Simulation summary

1. monoclinic AlVO4 (space group C2/m, #12): AM05 volume 10.7 Å³ per atom
2. cubic Ir7Rh (space group Fm-3m, #225): OFR2 volume 14.1 Å³ per atom